[r2SCAN on HSE06 geometries] 4H-CSi, scandium-aluminum pair (Sc_Si–Al_Si), 4H polytype, charge -1, spin 1/2, on the hexagonal site of Si and the quasi-cubic site of Si, about Cs symmetry, nucleus: C with 2 Si at 1.83 Å, 1 Al at 1.99 Å and 1 Sc at 2.14 Å, with the most spin (remark: in a test radical the isotropic part was over 25% off the all-electron value): ¹³C isotropic hyperfine parameter a_iso = 95.1 MHz, b(¹³C) (where A∥ = a + 2b) = 55.6 MHz
[DD-PBE0 on HSE06 geometries] C (Fd-3m), Nb on C's site, charge -1, spin 1, about Td symmetry, nucleus: C with 4 C at 1.54 Å, 4.36 Å from the atom with the most spin, mean of 12 alike: ¹³C isotropic hyperfine parameter a_iso = 1.71 MHz, b(¹³C) (where A∥ = a + 2b) = 0.25 MHz, spin density integrated over the atom's Voronoi cell = 0.002 electrons